Calculated properties

a-In–Ga–Zn–O with cation ratio In:Ga:Zn = 2:1:1, O atom (bonded to 3 In and 1 Zn; 3.42 Å from the defect) at an O vacancy holding one H (charge +1; as H on metal; the missing O was bonded to 4 In; nearest metals In at 2.0 Å, In at 2.3 Å, In at 2.5 Å, In at 2.7 Å and In at 3.6 Å)
functional: r²SCAN
remark: such values missed their lab check; a learned potential made the glass
¹⁷O C_Q: -3.97 MHz
EFG asymmetry parameter η: 0.41

the gas-phase dissociative ionization e⁻ + GeH2(OH)2 → GeH2(OH)⁺ + OH + 2 e⁻
functional: r2SCAN-D4//ωB97X-D3(BJ)
remark: not checked against measurements
0 K thermochemical threshold energy: 11.91 eV

tetragonal (P42/nmc) HfO2 with Gd on 3.12% of the cation sites and Ta on 3.12% of the cation sites, stress-free, one quasi-random Hf30GdTaO64 cell
functional: r2SCAN+rVV10
remark: the cell is held, and may deform if free; the atoms moved further after the cell was relaxed, which leaves some stress
average dynamical charge of Gd, Born (transverse): 4.03 e
average dynamical charge of Hf, Born (transverse): 5.26 e
average dynamical charge of Ta, Born (transverse): 6.13 e
average dynamical charge of O, Born (transverse): -2.63 e

InP (F-43m) with Cd on 1.56% of the In sites (3.1×10²⁰ cm⁻³), periodic array of neutral dopants, at the undoped r2SCAN+rVV10 lattice, site symmetry -43m
functional: r²SCAN
remark: not checked against measurements
average Cd nearest-neighbor distance: 2.545 Å
distance of Cd from the ideal lattice position: 0.00 Å
mean undoped-host bond length at the substitution site: 2.549 Å